Computed values

Crystal	Space group	Case	Method	Average nearest-neighbour interatomic distance [Å]	Slab thickness d between the centres of the outermost atoms [Å]	Closest atom–atom distance [Å]
Ge$_3$C(11-20)	P3m1	d$_{slab}$ = 7.2 Å	PBEsol	2.080	6.900	1.909